DFT results

With PBEsol, we obtain for Fe2Pt3Ni3 in #99 (+2% strain applied along the [001] axis) a net magnetic moment of 1.2 μB per atom. Calculations on VWSSe3 in #156 with PBE+D3(BJ) yield a net magnetic moment of 0.1 μB per atom. Calculations on Cr2OSI2 in Pmm2 with SCAN yield a net magnetic moment of 1.0 μB per atom. Calculations on KCrP2O7 in C2 (on the lattice of KCrAs2O7) with r2SCAN yield a net magnetic moment of 0.3 μB per atom. With r2SCAN, we obtain for rock-salt CrN in Fm-3m (remark: not the ground state) a net magnetic moment of 1.5 μB per atom. With PBE, we obtain for Co (cobalt) in #225 a net magnetic moment of 1.7 μB per atom. As measured, it has a saturation moment per atom of 1.7 μB (fcc, approximate value). With r2SCAN, we obtain for spinel magnesium thiochromite a net magnetic moment of 0.9 μB per atom. With PBE, we obtain for Y2NiO4 in #139 a net magnetic moment of 0.1 μB per atom. Calculations on InScMn2O6 in P-3m1 with PBEsol yield a net magnetic moment of 0.7 μB per atom. With PBE, we obtain for MnCoNi4Al4 in #99 (ε_biax = +1% in the (001) plane) a net magnetic moment of 0.5 μB per atom. With LAK, we obtain for RhCo in #166 (ε_biax = +3.6% in the (11-20) plane) a net magnetic moment of 1.6 μB per atom. Calculations on NdFeAgSi3 in P-6m2 with r2SCAN yield a net magnetic moment of 0.8 μB per atom. With rSCAN, we obtain for a two-dimensional (2D) nanosheet of Ge2MoCrTe6 (in-plane uniaxial ε = +2%, ⊥ shortest lattice translation) a net magnetic moment of 0.6 μB per atom. Calculations on Sr2ZrRuO6 in P4/mmm with r²SCAN+rVV10 (remark: not the ground state; doubtful) yield a net magnetic moment of 0.2 μB per atom. With PBEsol, we obtain for Fe3Rh in #166 a net magnetic moment of 2.1 μB per atom. When Fe0.75Rh0.25 (alloy) is measured, the saturation moment per atom is 2.39 μB (0 K). Calculations on Li4Cr3NiO8 in #166 with LDA (remark: not the ground state) yield a net magnetic moment of 0.6 μB per atom.